β-Ga2Se3 [Cc], +1% uniaxial strain along [010] / M05-2X / theoretical smallest direct gap 4.694 eV; vs experimental value: unstrained Ga2Se3 (β, Cc): band gap 1.98 eV (300 K, electrical)
orthorhombic perovskite bismuth indate [Pna21] / hybrid DFT (HSE06) / theoretical smallest direct gap 4.273 eV
ZnO (zinc monoxide) [P3m1] / hybrid DFT (HSE06) / theoretical smallest direct gap 2.450 eV / median energy of the optical transitions 10.22 eV; vs experimental value: ZnO (P63mc): band gap 3.44 eV (0 K, direct)
Sc4Te3S4 [C2/m] / hybrid DFT (HSE06) / theoretical smallest direct gap 1.626 eV